Computed values

## rhombohedral YScCl₆ (R3, rhombohedral), sheet, 1 layer
PET-OMAD-S+D3(BJ) (machine-learned potential) results
cleavage energy Ecl: 0.24 J m⁻²

## Bi4TeSe5 (R3m)
r2SCAN+D3(BJ) results
volume per atom: 29.9 Å^3/atom

## monoclinic GeSi₃ (P2₁/m, monoclinic), (010)-oriented surface, 3.9 Å film, hydrogen-capped
DFT-HSE06 results
computed Eg (direct): 4.003 eV

## rhombohedral LiInS₂ (R3m, rhombohedral), (11-20)-oriented surface, 7.5 Å film
PBE+D3 results
remark: doubtful: it includes the strain energy of another functional's geometry
surface energy σ: 0.50 J m⁻²

## Ge2Si3 (Cm)
AM05 results
remark: doubtful: it includes the strain energy of another functional's geometry
formation energy from the elements: 0.01 eV/atom

## rhombohedral graphite (C), substitutional nitrogen impurity, 1 in 32
rev-vdW-DF2 results
length of lattice vector a: 2.461 angstrom
lattice parameter c: 9.918 angstrom
doped-site bond distance d_avg, averaged over the 3 nearest neighbours: 1.409 angstrom
relative change in volume per atom: -1.019 %

## cubic Nb₃V (Fm-3m, cubic)
PET-OMAD-S (machine-learned potential) results
compression modulus: 148 GPa

## Zr2Sn2GeC3 (Cmm2)
PET-MAD-S 1.6 (machine-learned potential) results
remark: doubtful: the cell and its end members may not have kept one structure
enthalpy of mixing ΔH_mix from the P-43m end members Sn₄GeC₃ and Zr₄GeC₃: 75.77 meV atom⁻¹